First-principles data

AgInPdRh [F-43m] by GGA-PBEsol -> volume 15.9 Å3/atom
WPt5 [Cmmm], (100) surface, 3.9 Å film by GGA-PBEsol -> DOS within ~0.2 eV of EF 0.904 states/eV per atom
AgLuSn [P63mc] by HSE06 hybrid DFT -> computed E_gap 0.00 eV
WZn3Zr4 [P4/mmm] by r2SCAN meta-GGA -> volume 18.6 Å3/atom
ordered In0.875Ga0.125Te0.5Se0.5 [Pm] by r2SCAN+D4 (remark: doubtful: it includes the strain energy of another functional's geometry) -> formation energy from the elements -0.53 eV per atom
(010)-oriented ordered InP0.25As0.75 surface [Cm], 8.5 Å thick by GGA-PBEsol -> E_vac − E_CBM 4.06 eV
CeRu4Sn6 [I-42m] by r2SCAN meta-GGA -> formation energy from the elements -0.36 eV per atom
(001)-oriented CrN5Ti4 surface [I4/mmm], 10.4 Å thick by HISS (remark: not the ground state) -> DOS within ~0.2 eV of EF 0.339 states/eV per atom, degree of spin polarisation around EF 3.48 %, largest local spin magnetic moment μ_spin 2.611 μB
(001)-oriented BaNiSi surface [Cmce], 3.8 Å thick by GGA-PBEsol -> E_vac − E_VBM 4.28 eV
Au14InZn [P4/mmm], neutral native In interstitial (In(i)), 32 atoms per supercell by r2SCAN+SOC -> DOS within ~0.4 eV of EF 0.288 states/eV per atom
NiO2Rb3 [P42/mnm] by HSE06 hybrid DFT -> magnetization M 0.17 μB per atom
FeN3Sr3 [P63/m], neutral interstitial Li (Li(i)), 28-atom supercell, elemental reference states by HSE06 hybrid DFT (remark: doubtful: it includes the strain energy of another functional's geometry) -> E_form 0.94 eV